Calculated properties

rutile SnO$_2$ (P4$_2$/mnm, no. 136), Ta–Zn complex ($\mathrm{Ta_{Sn}}$–$\mathrm{Zn_{Sn}}$), charge +1, spin 1, about C1 symmetry, nucleus: O with 2 Sn at 2.19 to 2.21 Å and 1 Zn at 2.22 Å, 2.88 Å from the atom with the most spin by r2SCAN on HSE06 geometries (remark: in a test radical the isotropic part was over 25% off the all-electron value) → a$_{iso}$(¹⁷O) -48.1 MHz, anisotropic ¹⁷O hyperfine coupling constant b (A∥ = a + 2b) -59.2 MHz
H-elimination step cyclo[C(O)CH$_2$CH$_2$CHCHCH$_2$CH$_2$CH]* → cyclo[C(O)CH$_2$CH$_2$CCHCH$_2$CH$_2$CH]* + H* on an Pt(111) slab by harmonic transition-state theory on optB88-vdW//rev-vdW-DF2 (remark: the same calculation in rev-vdW-DF2 missed its lab check on barriers) → log10 of the forward rate coefficient in s⁻¹ at 200 °C 6.1, log10 of the forward rate coefficient in s⁻¹ at 300 °C 7.4, log10 of the forward rate coefficient in s⁻¹ at 400 °C 8.3, log10 k$_b$ (s⁻¹ per site, unit coverages) at 300 °C 6.7
gaseous AlMe(OMe), name: methoxo(methyl)aluminium by binary-encounter-Bethe (BEB) theory on G0W0 levels//ωB97X-D3(BJ) (remark: this method missed its lab check) → maximum of the total ionization cross section σ$_{ion}$(E) for electron collisions 11.5 Å²
bare Ir(111), ordered monolayer of the carboxylic acid C12H25NO2 (R-COOH → RCOO* + ½ H2, R = 11-aminoundecyl), 3.93 molecules per nm², 1 per cell by rev-vdW-DF2 (remark: not checked against measurements) → Φ$_{bare}$ 5.78 eV